| Compound | Symmetry | Case | Functional | Result | experiment |
|---|---|---|---|---|---|
| Ca3N2 | Pbcn | - | hybrid DFT (HSE06) | calculated least direct gap 2.32 eV | Ca3N2 (α, anti-bixbyite, Ia-3): band gap = 1.55 eV |
| MgMo9Zn7Al18Ge (42-1) | P1, no. 1 | - | DFT (r2SCAN) | surface energy 1.74 J/m2 | - |
| KSiTe | Fm-3 | - | r²SCAN+rVV10 | net magnetic moment 0.00 μB/atom | - |
| BeSi2CN2 | Cm, no. 8 | vanadium at the Be position | the study of a defect (r²SCAN, against HSE06's band edges) | defect's formation energy in mid-gap, under the growth that favours it 1.91 eV | - |
| ZnBeSe2 | Pmc21 | - | DFT (r2SCAN) | shear modulus 40 GPa; Young's modulus 101 GPa | - |
| AgCdAlTe3 (51-2) | Cm, no. 8 | - | r²SCAN+rVV10 | surface energy 0.40 J/m2 | - |
| YBi3O6 | P2_1, no. 4 | - | DFT (r2SCAN) | volume 17.2 Å³/atom | - |
| Nd3CuO6 | C2/m, no. 12 | - | DFT (r2SCAN) | volume 15.4 Å³/atom | - |